DFT results

cubic CsSnBr$_3$ by PET-OMat-S (machine-learned potential) => formation energy from the elements -1.4 eV/atom
AuInTe$_2$ in P3m1, no. 156 by GGA-PBE => calculated band-gap energy 0.0 eV
BaHfTe$_3$ in Pnma, no. 62 by PET-OMat-S (machine-learned potential) => mean atomic volume 35 Å3/atom
B2CTe, Sb substituting for Te in a sheet, 11.1% Sb by r²SCAN (remark: doubtful) => DOS near E$_F$ (about ±0.4 eV) 0.193 states/eV per atom
CdZnAsI in R3m, no. 160 by GGA-PBEsol => formation energy from the elements -0.2 eV/atom
L12 ScPt$_3$ in Pm$\bar{3}$m, no. 221, (111)-oriented surface, 6.9 Å thin film by GGA-PBE => electron work function 4.9 eV
CoPtNi, (001) film, about 13 Å thick ({0001} on the underlying hexagonal axes), with Pd for the outermost Pt by WC => DOS near E$_F$ (about ±0.2 eV) 1.294 states/eV per atom, spin polarisation of the electronic states near the Fermi level -71.71 %, maximum local spin moment 1.927 μ_B
Ta$_2$WN$_3$ in R32, no. 155 by GGA-PBEsol => calculated band-gap energy 0.0 eV
TaW$_2$Si$_6$ in C2/m, no. 12, Sc at the Ta position, substituted fraction x = 1/5 by r2SCAN+D3(BJ)-ATM => DOS near E$_F$ (about ±0.4 eV) 0.198 states/eV per atom
B$_2$SbAs in P$\bar{4}$m2, no. 115 by PET-OMAD-S (machine-learned potential) => B$_0$ 114 GPa
Sr$_4$Zr$_3$SnO$_{12}$ in P4/m, no. 83 by rigid-ion Morse (force field) => highest Gamma-point phonon wavenumber of the calculated cell 937.5 cm⁻¹
L10-ordered MnGa, (110)-oriented surface, 11.5 Å thin film by r²SCAN => net magnetization 1.6 μB per atom
CsCl-type RuSi in Pm-3m, neutral Ru vacancy, 32-atom cell, Si-rich by r2SCAN+rVV10 (remark: doubtful: it includes the strain energy of another functional's geometry) => formation enthalpy 1.0 eV
CoNiSi$_4$ in R$\bar{3}$m, no. 166, (10$\bar{1}$0)-oriented surface, 6.5 Å thin film by r²SCAN => DOS near E$_F$ (about ±0.2 eV) 0.463 states/eV per atom
Hf$_2$TiC$_3$ in I4/mmm, no. 139, B at the C position (next to 5 Hf and 1 Ti), substituted fraction x = 1/15 by GGA-PBEsol => DOS near E$_F$ (about ±0.4 eV) 0.179 states/eV per atom
TiSiC$_2$ in P3m1, no. 156, N at the C position (site 6 of 6), substituted fraction x = 1/24 by HSE06+D3(BJ) => calculated largest E$_g$ near the Fermi energy 1.517 eV, calculated electronic gap between occupied and empty levels 0.206 eV, maximum local spin moment 0.095 μ_B